First-principles data

clean Si(001)-2×1, strained by +1.5% in its plane, neutral Al atom on Si's site, 2.44 nm² cell | HSE06-D3(BJ)//r2SCAN+rVV10 (remark: r2SCAN+rVV10 missed its lab check; a bare dimer is flat rather than buckled in some state; its electronic state is in doubt; may include the trapping of the dopant's carrier; on this stretched face a flat dimer may be lower) | segregation energy from the ninth atomic layer to the top atomic layer (negative if favourable): -1.44 eV | segregation energy from the ninth atomic layer to the second atomic layer (negative if favourable): -0.89 eV | segregation energy from the ninth atomic layer to the third atomic layer (between the dimer rows) (negative if favourable): -0.59 eV | segregation energy from the ninth atomic layer to the third atomic layer (under a dimer row) (negative if favourable): -0.91 eV | segregation energy from the ninth atomic layer to the fourth atomic layer (between the dimer rows) (negative if favourable): -0.50 eV | segregation energy from the ninth atomic layer to the sixth atomic layer (negative if favourable): -0.23 eV
clean Si(001)-2×1, strained by −3.0% in its plane, neutral Sb atom on Si's site, 2.22 nm² cell | HSE06-D3(BJ)//r2SCAN+rVV10 (remark: r2SCAN+rVV10 missed its lab check; its electronic state is in doubt; may include the trapping of the dopant's carrier) | segregation energy from the ninth atomic layer to the top atomic layer (negative if favourable): -1.77 eV | segregation energy from the ninth atomic layer to the second atomic layer (negative if favourable): -0.61 eV | segregation energy from the ninth atomic layer to the third atomic layer (between the dimer rows) (negative if favourable): -0.34 eV | segregation energy from the ninth atomic layer to the third atomic layer (under a dimer row) (negative if favourable): -0.29 eV | segregation energy from the ninth atomic layer to the fourth atomic layer (between the dimer rows) (negative if favourable): -0.32 eV | segregation energy from the ninth atomic layer to the fourth atomic layer (under a dimer row) (negative if favourable): -0.18 eV
H/Ge(001)-(2×1), neutral Se atom on Ge's site, in-plane supercell area 1.28 nm² | rev-vdW-DF2//r2SCAN+rVV10 (remark: r2SCAN+rVV10 missed its lab check; includes a rearrangement of the surface) | segregation energy from the ninth atomic layer to the top atomic layer (negative if favourable): -0.77 eV | segregation energy from the ninth atomic layer to the third atomic layer (under a dimer row) (negative if favourable): -0.57 eV
clean Ge(001)-2×1, strained by −3.0% in its plane, neutral Ga atom on Ge's site, 1.20 nm² cell | RPBE//r2SCAN+rVV10 (remark: r2SCAN+rVV10 missed its lab check) | segregation energy from the ninth atomic layer to the top atomic layer (negative if favourable): -0.40 eV | segregation energy from the ninth atomic layer to the second atomic layer (negative if favourable): -0.02 eV | segregation energy from the ninth atomic layer to the third atomic layer (between the dimer rows) (negative if favourable): -0.13 eV | segregation energy from the ninth atomic layer to the third atomic layer (under a dimer row) (negative if favourable): -0.05 eV | segregation energy from the ninth atomic layer to the fourth atomic layer (between the dimer rows) (negative if favourable): -0.06 eV | segregation energy from the ninth atomic layer to the fourth atomic layer (under a dimer row) (negative if favourable): 0.02 eV
H-passivated Si(001)-2×1, neutral Ga atom on Si's site, A_cell = 2.36 nm² | HSE06-D3(BJ)//r2SCAN+rVV10 (remark: r2SCAN+rVV10 missed its lab check; a state is metallic, and so sensitive to the k-mesh; its electronic state is in doubt) | segregation energy from the ninth atomic layer to the top atomic layer (negative if favourable): 0.13 eV | segregation energy from the ninth atomic layer to the second atomic layer (negative if favourable): 0.10 eV | segregation energy from the ninth atomic layer to the third atomic layer (between the dimer rows) (negative if favourable): -0.14 eV | segregation energy from the ninth atomic layer to the third atomic layer (under a dimer row) (negative if favourable): 0.22 eV | segregation energy from the ninth atomic layer to the fourth atomic layer (under a dimer row) (negative if favourable): 0.14 eV | segregation energy from the ninth atomic layer to the sixth atomic layer (negative if favourable): -0.02 eV
clean diamond(001)-(2×1) surface, neutral Ge atom on C's site, in-plane supercell area 1.01 nm² | rev-vdW-DF2//r2SCAN+rVV10 (remark: r2SCAN+rVV10 missed its lab check; includes a rearrangement of the surface; its electronic state is in doubt) | segregation energy from the ninth atomic layer to the top atomic layer (negative if favourable): -5.87 eV | segregation energy from the ninth atomic layer to the third atomic layer (under a dimer row) (negative if favourable): -1.02 eV
hydrogen-terminated Si(001)-2×1 surface, in-plane strain −1.5% (positive = tensile), neutral N atom on Si's site, in-plane supercell area 2.29 nm² | HSE06-D3(BJ)//r2SCAN+rVV10 (remark: r2SCAN+rVV10 missed its lab check; includes a rearrangement of the surface; its electronic state is in doubt) | segregation energy from the ninth atomic layer to the top atomic layer (negative if favourable): -0.73 eV
bare Ge(001)-(2×1) surface, biaxial strain −3.0%, neutral S atom on Ge's site, in-plane supercell area 1.20 nm² | HSE06-D3(BJ)//r2SCAN+rVV10 (remark: r2SCAN+rVV10 missed its lab check; its electronic state is in doubt) | segregation energy from the ninth atomic layer to the top atomic layer (negative if favourable): -3.47 eV | segregation energy from the ninth atomic layer to the second atomic layer (negative if favourable): -2.03 eV | segregation energy from the ninth atomic layer to the third atomic layer (under a dimer row) (negative if favourable): -1.64 eV | segregation energy from the ninth atomic layer to the fourth atomic layer (between the dimer rows) (negative if favourable): -0.65 eV | segregation energy from the ninth atomic layer to the sixth atomic layer (negative if favourable): -0.17 eV